YZr$_{4}$N$_{6}$ (#63) / r2SCAN meta-GGA / heat of formation: -1.92 eV atom⁻¹
MnPd$_{8}$In$_{2}$ (#12) / r2SCAN meta-GGA / heat of formation: -0.43 eV atom⁻¹
Ba$_{2}$Sr(BO$_{3}$)$_{2}$ (#166) / r2SCAN meta-GGA / heat of formation: -3.04 eV atom⁻¹
BaSn$_{2}$O$_{3}$ (#15) / r2SCAN meta-GGA / heat of formation: -1.97 eV atom⁻¹